First-principles data

| Formula | Symmetry | Case | Functional | Remark | Result |
|---|---|---|---|---|---|
| Ta2N | P-31m | dissolved Sn, rich limits set by the pure elements or spontaneous vacancies, ignoring other compounds | optB86b-vdW on r²SCAN geometries | the same calculation in r2SCAN missed its lab check; this route is in doubt | equilibrium activation energy for diffusion by the Ta vacancy mechanism, relative to its most stable site (Ta-rich limit) 5.93 eV; equilibrium E_a for Ta-vacancy-assisted diffusion from the ground-state site, N-rich 4.39 eV |
| the reaction CCHCHCHC* → CHCHCHC* + C* on Ru/Si-terminated CsCl-type RuSi(110) | - | - | rev-vdW-DF2 | not checked against measurements | energy of reaction with all species adsorbed separately 0.76 eV |
| amorphous In-Ga oxide (In:Ga = 1:1) | - | Ga atom (bonded to 5 O; 2.75 Å from the defect) at an O vacancy holding two H (charge +2; as one H on metal and a hydroxyl; the missing O was bonded to 1 In and 2 Ga; nearest metals Ga at 1.6 Å, In at 2.1 Å, Ga at 2.7 Å, Ga at 3.0 Å and In at 3.2 Å) | r²SCAN | such values missed their lab check; a learned potential made the glass | ⁷¹Ga QCC (C_Q) 20.7 MHz; asymmetry η_Q of the quadrupole coupling tensor 0.73 |
| monoclinic CuAl (100) | #12 | outer planes as cut: Al/Al/Cu/AlCu at depths of 0.0/0.3/0.5/1.5 Å, axes: 12.1 × 4.1 × 6.9 Å | RPBE//rev-vdW-DF2 | not checked against measurements | electron work function 4.17 eV |
| Sc-doped layered hexagonal GaN (29.2% of cation sites, layers held flat) | - | stress-free, one quasi-random Ga34Sc14N48 cell | HSE06 on r²SCAN+rVV10 geometries | this method missed its lab check | calculated band-gap energy (counting any defect levels) 2.86 eV |
| Σ3 (112)[1-10] symmetric tilt CSL boundary in CsCl-type RuAl with Al substituted by Ni | - | substituting on the most compressed Al site, one solute atom per 0.87 nm² | r²SCAN | not checked against measurements; a lower, rearranged form isn't counted; the host has moments that may be an artifact | segregation energy from substitutional solution in the RuAl bulk (negative when the solute is bound) -0.13 eV |
| cubic SrMg | #221 | r2SCAN structure | r²SCAN | - | ballistic conductance per unit area across the (001) plane 0.470 ×10¹⁵ S/m²; ballistic conductance per unit area across the (110) plane 0.536 ×10¹⁵ S/m²; ballistic conductance per unit area across the (111) plane 0.567 ×10¹⁵ S/m² |
| bare Cu(111) versus amorphous SiO2 with 4.1 OH per nm² | - | initial uptake of (diisopropylamino)silane after the inhibitor aniline (100 Pa; a layer with a one-molecule gap in each cell wherever it stays), precursor at 10 Pa | transition-state theory on optB88-vdW//r²SCAN+rVV10 (no better than guessing on published processes) | r2SCAN+rVV10 missed its lab check on sticking probabilities; first steps on ideal surfaces, not a film's selectivity; one patch of a glass that a learned potential made; the reference surface relaxed to a lower form; the slab has a lower form; this approach missed its lab check on selectivity; uptake on Cu(111) is rough | log10 of the uptake rate ratio of Cu(111) to SiO2 at 150 °C 0.0; log10 of the uptake rate ratio of Cu(111) to SiO2 at 250 °C 0.0; log10 of the uptake rate ratio of Cu(111) to SiO2 at 350 °C 0.1 |
| amorphous In-Ga-Zn oxide (In:Ga:Zn = 1:3:2) | - | Ga atom (neighbours O at 1.80, 1.81 and 1.81 Å; H at 1.72 Å; nearest metal Zn at 2.97 Å; 1.72 Å from the defect) at an O vacancy holding one H (charge -1; as H on metal; the missing O was bonded to 2 In, 1 Ga and 1 Zn; nearest metals Ga at 1.8 Å, In at 1.9 Å, Zn at 2.6 Å, In at 3.0 Å and Ga at 3.6 Å) | LAK on r²SCAN geometries | such values missed their lab check; a learned potential made the glass; it may ionize in a larger cell; metals trap two of the electrons, and in HSE06 such forms are almost never as stable as charge +1 | ⁷¹Ga QCC (C_Q) 26.1 MHz; asymmetry η_Q of the quadrupole coupling tensor 0.34 |
| a-Si3N4 with 4.3 NH2/nm² and 4.3 NH/nm² | - | reaction [C5H9O2]* + MoCl5 → Cl* + [C5H9O2]MoCl4 at a full inhibitor layer of pivalic acid (bound by tBuCOOH + NH2* → C5H9O2* + NH3; 3.4 per nm²), 1.16 nm² cell, gas at 10 Pa | transition-state theory on HSE06-D3(BJ)//r²SCAN+rVV10 | not checked against measurements; from a constrained structure, not a true saddle; its edge-sharing tetrahedra may be unusually reactive; one patch of a glass that a learned potential made; the slab has a lower form; with estimated vibrations | log10 of the reaction probability at 400 °C -44.8 |
| gaseous VOCl2⁻ | - | triplet, anion of: dichlorooxovanadium | r²SCAN-D4//ωB97X-D3(BJ) | the singlet is spin-contaminated, so the true gap is probably about twice this | electronic energy of the singlet state with respect to the triplet state 0.21 eV |
| diamond cubic silicon | - | C_{i}–As_{Si} pair, charge 0, spin 1/2, about Cs symmetry, nucleus: Si with 1 C at 1.86 Å and 3 Si at 2.32 to 2.43 Å, 1.86 Å from the atom with the most spin | r²SCAN on HSE06 geometries | sensitive to the k-mesh | local spin population from Voronoi analysis 0.006 electrons |